Relaxed structures from a DFT study of the reaction Zn(C2H5)2(g) → ZnC2H5* + C2H5* (dissociative adsorption; ZnC2H5 goes to the Sb atom and C2H5 to the Al atom) at two bonded surface atoms (bare Al and bare Sb) on clean AlSb(110)

They can include metastable forms and reference structures, such as a clean host or a free molecule. Learned potentials proposed many of the starting structures, and made any amorphous part.

A slab (Al30C4H22Sb30Zn), relaxed in r2SCAN+rVV10 with the first 24 atoms held:
87
Lattice="13.0637 0 0 0 12.3166 0 0 0 27.5" pbc="T T F"
H 2.177 3.626 6
H 6.532 3.626 6
H 10.886 3.626 6
H 2.177 9.784 6
H 6.532 9.784 6
H 10.886 9.784 6
H 0 0.912 6.114
H 4.355 0.912 6.114
H 8.709 0.912 6.114
H 0 7.071 6.114
H 4.355 7.071 6.114
H 8.709 7.071 6.114
Al 0 0 7.404
Al 4.355 0 7.404
Al 8.709 0 7.404
Sb 2.177 4.619 7.404
Sb 6.532 4.619 7.404
Sb 10.886 4.619 7.404
Al 0 6.158 7.404
Al 4.355 6.158 7.404
Al 8.709 6.158 7.404
Sb 2.177 10.777 7.404
Sb 6.532 10.777 7.404
Sb 10.886 10.777 7.404
Al 2.178 3.004 9.543
Al 6.531 3.004 9.544
Al 2.181 9.156 9.548
Al 6.529 9.156 9.548
Al 10.885 9.153 9.542
Sb -0.001 1.467 9.604
Sb 4.355 1.464 9.604
Sb 8.71 1.469 9.602
Al 10.887 3.007 9.552
Sb 0.001 7.622 9.606
Sb 4.355 7.614 9.619
Sb 8.708 7.619 9.609
Sb 2.179 4.532 11.741
Sb 6.531 4.529 11.745
Al 4.355 12.215 11.741
Al 8.716 12.225 11.74
Al 13.054 12.218 11.74
Sb 10.888 4.531 11.763
Al 0.002 6.08 11.761
Al 4.357 6.082 11.789
Al 8.707 6.079 11.767
Sb 2.172 10.674 11.757
Sb 6.538 10.676 11.756
Sb 10.883 10.666 11.751
Sb 4.355 1.473 13.897
Sb 8.718 1.488 13.894
Sb 13.055 1.47 13.902
Al 2.176 2.998 13.941
Sb 0.008 7.659 13.93
Sb 8.698 7.652 13.941
Al 6.528 3.014 13.96
Al 10.891 3.04 14.005
Sb 4.362 7.646 13.953
Al 2.199 9.209 14.022
Al 6.519 9.218 14.024
Al 10.883 9.196 14.012
Al 8.713 5.615 15.613
Al 13.029 5.634 15.609
Al -0.001 11.77 15.588
Al 4.355 11.805 15.613
Al 8.723 11.791 15.575
Al 4.349 5.909 15.952
Sb 2.157 4.329 16.222
Sb 6.524 4.322 16.255
Sb 10.88 4.318 16.374
Sb 2.183 10.512 16.378
Sb 6.542 10.541 16.366
Sb 10.885 10.496 16.364
H 3.801 7.596 17.312
H 6.347 7.458 17.731
C 4.28 6.793 17.906
H 5.213 1.716 18.007
H 3.446 1.675 18.077
Zn 4.253 4.63 18.152
C 5.592 7.3 18.505
C 4.352 1.802 18.679
H 3.511 6.666 18.684
H 5.464 8.251 19.027
H 6.011 6.58 19.215
H 4.4 0.961 19.378
C 4.352 3.145 19.408
H 5.257 3.26 20.01
H 3.496 3.217 20.085

A slab (Al30C4H22Sb30Zn), relaxed in r2SCAN+rVV10 with the first 24 atoms held:
87
Lattice="13.0637 0 0 0 12.3166 0 0 0 27.5" pbc="T T F"
H 2.177 3.626 6
H 6.532 3.626 6
H 10.886 3.626 6
H 2.177 9.784 6
H 6.532 9.784 6
H 10.886 9.784 6
H 0 0.912 6.114
H 4.355 0.912 6.114
H 8.709 0.912 6.114
H 0 7.071 6.114
H 4.355 7.071 6.114
H 8.709 7.071 6.114
Al 0 0 7.404
Al 4.355 0 7.404
Al 8.709 0 7.404
Sb 2.177 4.619 7.404
Sb 6.532 4.619 7.404
Sb 10.886 4.619 7.404
Al 0 6.158 7.404
Al 4.355 6.158 7.404
Al 8.709 6.158 7.404
Sb 2.177 10.777 7.404
Sb 6.532 10.777 7.404
Sb 10.886 10.777 7.404
Al 2.177 2.99 9.528
Al 6.53 3.003 9.548
Al 10.886 3.001 9.549
Al 2.184 9.159 9.548
Al 6.529 9.16 9.547
Al 10.881 9.16 9.547
Sb 4.356 1.457 9.612
Sb 8.708 1.468 9.6
Sb 13.061 1.457 9.612
Sb 4.357 7.617 9.614
Sb 8.707 7.619 9.612
Sb 13.062 7.63 9.601
Sb 2.182 4.546 11.699
Al 13.053 6.072 11.742
Al 8.706 12.239 11.748
Sb 6.529 4.52 11.753
Sb 10.88 4.523 11.76
Al 4.37 6.085 11.782
Al 8.7 6.075 11.769
Sb 2.177 10.665 11.768
Sb 6.54 10.678 11.755
Sb 10.873 10.677 11.758
Al 4.356 12.218 11.761
Al 13.062 12.215 11.759
Sb 4.371 1.484 13.929
Sb 8.693 1.5 13.907
Sb 13.062 1.49 13.924
Al 2.192 3.01 13.878
Sb 13.056 7.665 13.897
Al 10.878 3.034 14.005
Al 6.527 3.078 14.024
Sb 4.379 7.583 13.967
Sb 8.69 7.615 13.96
Al 2.23 9.16 14.01
Al 6.507 9.183 13.999
Al 10.857 9.187 14.004
Al 8.646 5.57 15.646
Al 12.891 5.665 15.58
Al 13.058 11.746 15.561
Al 4.347 11.755 15.59
Al 8.701 11.78 15.566
Sb 2.228 4.652 16
Al 4.553 6.126 16.217
Sb 2.164 10.478 16.347
Sb 6.537 10.497 16.346
Sb 10.874 10.496 16.35
Sb 6.5 4.286 16.382
Sb 10.84 4.286 16.396
H 4.163 8.218 17.605
Zn 2.212 2.755 17.655
C 4.453 7.197 17.88
H 4.334 0.588 17.955
H 6.588 7.598 18.118
H 3.626 6.816 18.492
H 1.838 0.468 18.625
C 5.743 7.223 18.704
C 3.951 0.862 18.948
C 2.488 1.302 18.906
H 6.016 6.225 19.058
H 4.61 1.652 19.313
H 5.654 7.87 19.582
H 4.095 12.3 19.583
H 2.158 1.635 19.894
